Calculated properties

Formula  Symmetry  System  Theory  Remark  Result
Tl₄HgMg₄Li  P6₃/mmc  -  r²SCAN  -  average volume per atom 23.6 Å^3/atom
Ni₃Mg₅Li₂O₁₀  C2/m  -  r²SCAN  the magnetic order is undecided  magnetic moment per atom 0.20 μ_B/atom
Fe₂CsO₄  P1̄  -  r2SCAN+U  -  average volume per atom 15.5 Å^3/atom
AuCa₂LiN₂  P4₂/mnm  -  r²SCAN  -  magnetic moment per atom 0.00 μ_B/atom
Tl₅AuTe₂  I4/mcm  without spin polarization  r²SCAN  -  formation energy from the elements -0.23 eV/atom
RhFeO₃  P6₃/mmc  -  PBE+U  -  formation energy from the elements -1.31 eV/atom
CdHgB₄O₈  P4̄  -  r²SCAN  -  D_calc 6.08 g/cm³; cohesive energy per atom 5.54 eV/atom
Ag3Co2F7  P-1  -  r2SCAN+U  -  average volume per atom 13.3 Å^3/atom